First-principles data

With r2SCAN+rVV10, we obtain for Fm-3m Li2O(111) on P63/mmc K3P(10-10), fit 2 an interfacial work of separation of 0.270 J m⁻², a shortest nearest-neighbour distance across the interface of 2.25 Å and an interface dipole of 0.0218 eV. With r2SCAN+rVV10 with HSE06 band edges, we obtain for 1L-PtSSe/1L-PdS2 a conduction band offset of the top layer with respect to the bottom layer of 0.120 eV. Calculations on TaRu(110) on Ni3P(101), lattice match 2 with r2SCAN+rVV10 yield an interfacial work of separation of 4.54 J m⁻², a shortest nearest-neighbour distance across the interface of 2.29 Å and a contact potential difference Φ(film) − Φ(substrate) of -0.314 eV. With r2SCAN+rVV10, we obtain for BiTeBr on SnS2 an interlayer adhesion energy of 10.5 meV Å⁻², a separation between the two sheets of 3.39 Å and an interface dipole of -0.0200 eV. Calculations on ordered Mg0.5Hg0.5Te (space group I-42d) with r2SCAN+rVV10 yield a V/N of 34.0 Å³/atom. With r2SCAN+rVV10 with HSE06 band edges, we obtain for P63/mmc BN(0001) on I4/mmm Ba2ZrO4(001), fit 2 a valence band offset of the film with respect to the substrate of -1.40 eV and a conduction band offset of the film with respect to the substrate of -0.492 eV. With r2SCAN+rVV10, we obtain for NaAlF4(010) on BiO2(100) an interfacial work of separation of 0.603 J m⁻², a shortest nearest-neighbour distance across the interface of 2.18 Å and an interface dipole of 0.701 eV. Calculations on LaPt2(110) on K2Se(110), lattice match 2 with r2SCAN+rVV10 yield a shortest nearest-neighbour distance across the interface of 2.52 Å and an interface dipole of 1.26 eV. Calculations on P-3m1 MgBr2(0001) on P-3m1 Ba5Nb4O15(0001) with r2SCAN+rVV10 with HSE06 band edges yield a valence band offset of the film with respect to the substrate of -1.79 eV and a conduction band offset of the film with respect to the substrate of -0.435 eV. Calculations on MoN(11-20) on In(101) with r2SCAN+rVV10 yield an interfacial work of separation of 2.02 J m⁻², a shortest nearest-neighbour distance across the interface of 2.29 Å and a contact potential difference Φ(film) − Φ(substrate) of 0.0883 eV. With r2SCAN+rVV10 with HSE06 band edges, we obtain for the trigonal GeO2(10-10)/AlPO4(10-10) heterointerface a valence band offset of the film with respect to the substrate of -0.337 eV and a conduction band offset of the film with respect to the substrate of -2.75 eV. Calculations on cubic CuI(110) on CuGaO2(01-12), lattice match 2 with r2SCAN+rVV10 yield an interfacial work of separation of 0.537 J m⁻², a shortest nearest-neighbour distance across the interface of 2.10 Å and an interface dipole of 0.236 eV. Calculations on the KBr(100)/hexagonal MoTe2(0001) heterointerface with r2SCAN+rVV10 with HSE06 band edges yield a valence band offset of the film with respect to the substrate of -1.63 eV and a conduction band offset of the film with respect to the substrate of 2.67 eV. Calculations on Ni2B(110) on MgO(100) with r2SCAN+rVV10 yield a shortest nearest-neighbour distance across the interface of 2.13 Å and an interface dipole of 1.98 eV. With r2SCAN+rVV10 with HSE06 band edges, we obtain for a film of Pt(100) on Ba2ZnO3(001) (remark: this method failed a lab check: a barrier's change between two metals on one substrate) an electron barrier height of 2.48 eV and a hole barrier height of 1.99 eV. Calculations on Ta2N3F (space group Amm2) (partner: Cu(001)) with r2SCAN+rVV10 yield an adhesion energy per unit area on Cu(001) calculated with r2SCAN+rVV10 of 0.39 J m⁻², a ratio of work of adhesion to work of cohesion for the interface with Cu(001) (DFT, r2SCAN+rVV10) of 0.09 and a Cu(001) interface energy σ_int from r2SCAN+rVV10 of 2.12 J m⁻². Calculations on SiO2(101) (P4_12_12) on trigonal GeO2(10-10), lattice match 2 with r2SCAN+rVV10 yield a shortest nearest-neighbour distance across the interface of 1.63 Å. Calculations on MgCl2(0001) on InAs(110) with r2SCAN+rVV10 yield an interfacial work of separation of 0.150 J m⁻², a shortest nearest-neighbour distance across the interface of 3.47 Å and an interface dipole of -0.0986 eV. With r2SCAN+rVV10 with HSE06 band edges, we obtain for the SrSe(100)/Mg2Ge(110) heterointerface, lattice match 2 a valence band offset of the film with respect to the substrate of -1.72 eV and a conduction band offset of the film with respect to the substrate of 0.798 eV. With r²SCAN, we obtain for Hf5ZnB8 (space group R-3m) a decomposition energy (negative if stable) of 23 meV/atom and a DOS at the Fermi level of 0.15 per eV per atom. Calculations on the KF(100)/BaI2(001) heterointerface, lattice match 2 with r2SCAN+rVV10 with HSE06 band edges yield a valence band offset of the film with respect to the substrate of -3.42 eV and a conduction band offset of the film with respect to the substrate of 1.08 eV. Calculations on Pnma NaMgF3(101) on Cmc21 SrBi2Ta2O9(100), fit 2 with r2SCAN+rVV10 yield a shortest nearest-neighbour distance across the interface of 2.00 Å. Calculations on the Pb2OClF(010)/SnO(001) heterointerface with r2SCAN+rVV10 with HSE06 band edges yield a valence band offset of the film with respect to the substrate of -2.52 eV and a conduction band offset of the film with respect to the substrate of 0.570 eV. Calculations on IrLa on amorphous Al2O3 with r²SCAN (remark: a learned potential made the glass; this method failed a lab check: effective work function on HfO₂) yield a metal gate effective work function of 3.40 eV.